Calculated properties

Within r2SCAN, NbRh<sub>2</sub>Ir (No. 123) is found to have an optical dielectric constant (real part, 633 nm) of 6.7 and an ε<sub>2</sub> at 633 nm of 49. MgZnIn (No. 194) was studied in r2SCAN, where its optical dielectric constant (real part, 633 nm) equals -35 and its ε<sub>2</sub> at 633 nm equals 21. Co<sub>2</sub>NiGe (No. 123) was studied in r2SCAN, where its optical dielectric constant (real part, 633 nm) equals -2.6 and its ε<sub>2</sub> at 633 nm equals 36. Within r2SCAN, NiIr3 (P-6m2) is found to have an optical dielectric constant (real part, 633 nm) of -13 and an ε<sub>2</sub> at 633 nm of 32. Pb2OsO6 (P21/c) was studied in r2SCAN, where its optical dielectric constant (real part, 633 nm) equals 0.38 and its ε<sub>2</sub> at 633 nm equals 6.3. Within r2SCAN, WPt6Au (P4/mmm) is found to have an optical dielectric constant (real part, 633 nm) of -10 and an ε<sub>2</sub> at 633 nm of 46. Mg3HfPd12 (P4/mmm) was studied in r2SCAN, where its optical dielectric constant (real part, 633 nm) equals 2.6 and its ε<sub>2</sub> at 633 nm equals 24. YbNiGa2 (Cmcm) was studied in r2SCAN, where its optical dielectric constant (real part, 633 nm) equals -2.2 and its ε<sub>2</sub> at 633 nm equals 15. LaPdGa<sub>3</sub>Ge (No. 107) was studied in r2SCAN, where its optical dielectric constant (real part, 633 nm) equals 3.3 and its ε<sub>2</sub> at 633 nm equals 22. Y3RhGa3Sn2 (P-62m) was studied in r2SCAN, where its optical dielectric constant (real part, 633 nm) equals 12 and its ε<sub>2</sub> at 633 nm equals 21. TiCoRhGe (No. 216) was studied in r2SCAN, where its optical dielectric constant (real part, 633 nm) equals 28 and its ε<sub>2</sub> at 633 nm equals 16. Within r2SCAN, TiTa<sub>4</sub>W<sub>5</sub> (No. 123) is found to have an optical dielectric constant (real part, 633 nm) of -2.3 and an ε<sub>2</sub> at 633 nm of 14. Mg3Au4Sn (Im-3m) was studied in r2SCAN, where its optical dielectric constant (real part, 633 nm) equals -26 and its ε<sub>2</sub> at 633 nm equals 13. Within r2SCAN, MgRhGa (I4mm) is found to have an optical dielectric constant (real part, 633 nm) of 0.95 and an ε<sub>2</sub> at 633 nm of 13. Within r2SCAN, Y<sub>2</sub>AuGe<sub>3</sub> (No. 69) is found to have an optical dielectric constant (real part, 633 nm) of 2.0 and an ε<sub>2</sub> at 633 nm of 25. Ca<sub>3</sub>Sc<sub>2</sub>HfAs<sub>6</sub> (No. 12) was studied in r2SCAN, where its optical dielectric constant (real part, 633 nm) equals 3.6 and its ε<sub>2</sub> at 633 nm equals 9.8. Mg<sub>2</sub>RhAg (No. 123) was studied in r2SCAN, where its optical dielectric constant (real part, 633 nm) equals -6.6 and its ε<sub>2</sub> at 633 nm equals 13. ScZnInGa (Pmmm) was studied in r2SCAN, where its optical dielectric constant (real part, 633 nm) equals -10 and its ε<sub>2</sub> at 633 nm equals 38. Within r2SCAN, Tm<sub>3</sub>InN (No. 221) is found to have an optical dielectric constant (real part, 633 nm) of 8.8 and an ε<sub>2</sub> at 633 nm of 25. WMoNi<sub>2</sub>P<sub>4</sub> (No. 187) was studied in r2SCAN, where its optical dielectric constant (real part, 633 nm) equals 12 and its ε<sub>2</sub> at 633 nm equals 19. Ca<sub>2</sub>Pt<sub>4</sub>Al<sub>3</sub> (No. 64) was studied in r2SCAN, where its optical dielectric constant (real part, 633 nm) equals -7.8 and its ε<sub>2</sub> at 633 nm equals 14. La<sub>2</sub>ScHfPt<sub>2</sub> (No. 72) was studied in r2SCAN, where its optical dielectric constant (real part, 633 nm) equals -0.89 and its ε<sub>2</sub> at 633 nm equals 20. Within r2SCAN, HfNbMoIr (No. 216) is found to have an optical dielectric constant (real part, 633 nm) of 12 and an ε<sub>2</sub> at 633 nm of 31. Within r2SCAN, fluorite protactinium dioxide is found to have an optical dielectric constant (real part, 633 nm) of -0.56 and an ε<sub>2</sub> at 633 nm of 1.2.